DFT results

We ran RPBE//rev-vdW-DF2 on SiH2I2* → SiHI2* + H* on O-precovered, Si-terminated tetragonal MoSi2(112) (12.1 O/nm²) (1.24 nm² of surface per periodic cell) (remark: not checked against measurements; the surface itself rearranges; the layer has a lower arrangement that the search missed; may include a further rebuilding of the surface) and found that its reaction energy (each species adsorbed separately) is -0.08 eV.
We ran optB88-vdW//rev-vdW-DF2 on the reaction Sc(MeCp)2* + H* → Sc(MeCp)* + MeCpH* on Al/Sc-terminated Al3Sc(111) (MeCpH: 1-methylcyclopentadiene) (remark: the same calculation in rev-vdW-DF2 missed its lab check; the surface itself rearranges; only an estimate, as no saddle converged) and found that its activation barrier from the separately adsorbed reactants is 1.52 eV.